Crystal	Space group	Method	Formation energy [eV/atom]
In5Se	C2/m	r2SCAN+rVV10	-0.16